HSE06 hybrid DFT gives AgIr3La2Sb4 [C222, #21] a DOS within ~0.4 eV of EF of 0.352 states/eV per atom.
mBEEF gives Pd2Te3 [R-3m, #166] a DOS within ~0.4 eV of EF of 0.541 states/eV per atom.
HSE06 hybrid DFT gives cobalt replacing palladium (CoPd) in CuPdHf [P4/nmm, #129] (on 1 of 8 sublattice sites) a DOS within ~0.4 eV of EF of 0.286 states/eV per atom.
HSE06 hybrid DFT predicts that arsenic replacing silicon (AsSi) in AgSrSi [P6_3/mmc, #194] (on 1 of 8 sublattice sites) has a DOS within ~0.4 eV of EF of 0.561 states/eV per atom.